Calculated properties

Crystal & Case & Theory & Remark & Reaction energy of ligand uptake [eV] \\
\hline
(10-14) facet of MnCl₂ & reaction Mn* + Cl* + HI(g) → MnI* + HCl(g) at a top Mn atom (originally bonded to 5 Cl), 1.58 nm² supercell & rev-vdW-DF2//r2SCAN+rVV10 & not checked against measurements & -0.08 \\